| Formula | Space group | System | Theory | Remark | Result |
|---|---|---|---|---|---|
| tetragonal MnAl intermetallic | #123 | +1.5% strain applied along the [110] axis | PBEsol+DMFT | - | maximum dynamically screened moment of a d shell in the paramagnetic state 2.254 Bohr magnetons; largest instantaneous d-shell magnetic moment 2.751 Bohr magnetons |
| Ni5TlP | P4/mmm | - | PBEsol+DMFT | - | maximum dynamically screened moment of a d shell in the paramagnetic state 0.058 Bohr magnetons; largest instantaneous d-shell magnetic moment 0.986 Bohr magnetons; mass enhancement factor 1.398 |
| rhombohedral MoMn3Te8 (molybdenum manganese telluride) | #166 | - | PBEsol+DMFT | - | maximum dynamically screened moment of a d shell in the paramagnetic state 3.088 Bohr magnetons; largest instantaneous d-shell magnetic moment 3.324 Bohr magnetons |
| cubic SmCo3B (samarium cobalt boride) | #221 | lattice fixed to that of SmRh3B | PBEsol+DMFT | - | maximum dynamically screened moment of a d shell in the paramagnetic state 0.479 Bohr magnetons; largest instantaneous d-shell magnetic moment 1.507 Bohr magnetons; mass enhancement factor 2.223 |
| orthorhombic MnFe3Co2Ni4 intermetallic | #25 | - | PBEsol+DMFT | - | maximum dynamically screened moment of a d shell in the paramagnetic state 2.873 Bohr magnetons; largest instantaneous d-shell magnetic moment 3.257 Bohr magnetons |
| orthorhombic VCoGe (vanadium cobalt germanide) | #62 | -1% biaxial strain parallel to (100) | PBEsol+DMFT | - | maximum dynamically screened moment of a d shell in the paramagnetic state 0.355 Bohr magnetons; largest instantaneous d-shell magnetic moment 1.945 Bohr magnetons; mass enhancement factor 1.433 |
| hexagonal Ti2FeN (titanium iron nitride) | #194 | - | PBEsol+DMFT | - | maximum dynamically screened moment of a d shell in the paramagnetic state 0.484 Bohr magnetons; largest instantaneous d-shell magnetic moment 1.827 Bohr magnetons; mass enhancement factor 1.617 |
| orthorhombic Mn5CuGe2 (manganese copper germanide) | #38 | -1% strain applied along the [010] axis | PBEsol+DMFT | - | maximum dynamically screened moment of a d shell in the paramagnetic state 3.161 Bohr magnetons; largest instantaneous d-shell magnetic moment 3.410 Bohr magnetons |
| alpha-Sr2VO4 | I4/mmm | - | PBEsol+DMFT | - | maximum dynamically screened moment of a d shell in the paramagnetic state 0.688 Bohr magnetons; largest instantaneous d-shell magnetic moment 1.578 Bohr magnetons; mass enhancement factor 2.097 |
| tetragonal Mn3Co intermetallic | #115 | - | PBEsol+DMFT | - | maximum dynamically screened moment of a d shell in the paramagnetic state 0.672 Bohr magnetons; largest instantaneous d-shell magnetic moment 2.137 Bohr magnetons; mass enhancement factor 1.811 |
| WCo7 | I4/mmm | - | PBEsol+DMFT | - | maximum dynamically screened moment of a d shell in the paramagnetic state 0.724 Bohr magnetons; largest instantaneous d-shell magnetic moment 1.595 Bohr magnetons; mass enhancement factor 1.862 |
| trigonal TaMoSi2C4 | #156 | - | PBEsol+DMFT | - | maximum dynamically screened moment of a d shell in the paramagnetic state 0.244 Bohr magnetons; largest instantaneous d-shell magnetic moment 1.751 Bohr magnetons; mass enhancement factor 1.119 |
| monoclinic Fe2S3 (iron sulfide) | #11 | - | PBEsol+DMFT | - | maximum dynamically screened moment of a d shell in the paramagnetic state 0.493 Bohr magnetons; largest instantaneous d-shell magnetic moment 1.757 Bohr magnetons; mass enhancement factor 1.479 |
| ZrNiGe | Pnma | - | PBEsol+DMFT | - | maximum dynamically screened moment of a d shell in the paramagnetic state 0.038 Bohr magnetons; largest instantaneous d-shell magnetic moment 1.014 Bohr magnetons; mass enhancement factor 1.172 |
| tetragonal Mg2Co2Ge (magnesium cobalt germanide) | #127 | - | PBEsol+DMFT | - | maximum dynamically screened moment of a d shell in the paramagnetic state 0.182 Bohr magnetons; largest instantaneous d-shell magnetic moment 1.338 Bohr magnetons; mass enhancement factor 1.397 |
| orthorhombic Sr4Rh3P (strontium rhodium phosphide) | #25 | - | PBEsol+DMFT | - | maximum dynamically screened moment of a d shell in the paramagnetic state 0.123 Bohr magnetons; largest instantaneous d-shell magnetic moment 1.095 Bohr magnetons; mass enhancement factor 1.136 |
| orthorhombic CoRh intermetallic | #62 | lattice fixed to that of CoNi | PBEsol+DMFT | - | maximum dynamically screened moment of a d shell in the paramagnetic state 0.471 Bohr magnetons; largest instantaneous d-shell magnetic moment 1.543 Bohr magnetons; mass enhancement factor 1.570 |
| Ba3Ta2CrO9 | P-3m1 | +1% uniaxial strain along [0001] | PBEsol+DMFT | - | maximum dynamically screened moment of a d shell in the paramagnetic state 2.791 Bohr magnetons; largest instantaneous d-shell magnetic moment 2.945 Bohr magnetons |
| triclinic C6H16CoN10O8 | #2 | (001) in-plane biaxial strain of +3.6%, no out-of-plane cell relaxation | PBEsol+DMFT | - | maximum dynamically screened moment of a d shell in the paramagnetic state 2.887 Bohr magnetons; largest instantaneous d-shell magnetic moment 2.907 Bohr magnetons |
| tetragonal MgMnZn2N (magnesium manganese zinc nitride) | #123 | - | PBEsol+DMFT | not the ground state | maximum dynamically screened moment of a d shell in the paramagnetic state 2.805 Bohr magnetons; largest instantaneous d-shell magnetic moment 3.099 Bohr magnetons |
| orthorhombic RuCo5 intermetallic | #65 | - | PBEsol+DMFT | - | maximum dynamically screened moment of a d shell in the paramagnetic state 0.538 Bohr magnetons; largest instantaneous d-shell magnetic moment 1.564 Bohr magnetons; mass enhancement factor 1.798 |
| monoclinic Co6NiPd intermetallic | #6 | ordering with Pm symmetry, 67% of pairs unlike | PBEsol+DMFT | - | maximum dynamically screened moment of a d shell in the paramagnetic state 0.975 Bohr magnetons; largest instantaneous d-shell magnetic moment 1.682 Bohr magnetons; mass enhancement factor 2.401 |
| orthorhombic Cr2Fe intermetallic | #63 | - | PBEsol+DMFT | - | maximum dynamically screened moment of a d shell in the paramagnetic state 1.053 Bohr magnetons; largest instantaneous d-shell magnetic moment 2.021 Bohr magnetons; mass enhancement factor 2.056 |
| rhombohedral Cr3S4 (chromium sulfide) | #148 | - | PBEsol+DMFT | - | maximum dynamically screened moment of a d shell in the paramagnetic state 0.374 Bohr magnetons; largest instantaneous d-shell magnetic moment 2.005 Bohr magnetons; mass enhancement factor 1.332 |
| L12 Fe3Ga | Pm-3m | +2% uniaxial strain along [110], other dimensions held | PBEsol+DMFT | - | maximum dynamically screened moment of a d shell in the paramagnetic state 1.880 Bohr magnetons; largest instantaneous d-shell magnetic moment 2.376 Bohr magnetons |
| Sr3V2Se7 | I4/mmm | at 1.5 GPa | PBEsol+DMFT | - | maximum dynamically screened moment of a d shell in the paramagnetic state 1.077 Bohr magnetons; largest instantaneous d-shell magnetic moment 2.027 Bohr magnetons; mass enhancement factor 1.924 |
| trigonal Co2NiAl3 intermetallic | #156 | - | PBEsol+DMFT | - | maximum dynamically screened moment of a d shell in the paramagnetic state 1.188 Bohr magnetons; largest instantaneous d-shell magnetic moment 1.740 Bohr magnetons; mass enhancement factor 2.387 |
| tetragonal Os2Ni9As (osmium nickel arsenide) | #123 | - | PBEsol+DMFT | - | maximum dynamically screened moment of a d shell in the paramagnetic state 0.153 Bohr magnetons; largest instantaneous d-shell magnetic moment 1.066 Bohr magnetons; mass enhancement factor 1.374 |
| tetragonal MnRu4Pb3 intermetallic | #139 | -0.8% biaxial strain parallel to (001) | PBEsol+DMFT | - | maximum dynamically screened moment of a d shell in the paramagnetic state 3.855 Bohr magnetons; largest instantaneous d-shell magnetic moment 3.977 Bohr magnetons |
| ScMnIr4 | F-43m | - | PBEsol+DMFT | not the ground state | maximum dynamically screened moment of a d shell in the paramagnetic state 4.116 Bohr magnetons; largest instantaneous d-shell magnetic moment 4.190 Bohr magnetons |
| monoclinic Mg2Al2FeS6 (magnesium aluminum iron sulfide) | #12 | - | PBEsol+DMFT | - | maximum dynamically screened moment of a d shell in the paramagnetic state 3.788 Bohr magnetons; largest instantaneous d-shell magnetic moment 3.822 Bohr magnetons |
| MnAu8Cu2 | C2/m | -0.75% biaxial strain in the (100) plane | PBEsol+DMFT | - | maximum dynamically screened moment of a d shell in the paramagnetic state 3.836 Bohr magnetons; largest instantaneous d-shell magnetic moment 3.924 Bohr magnetons |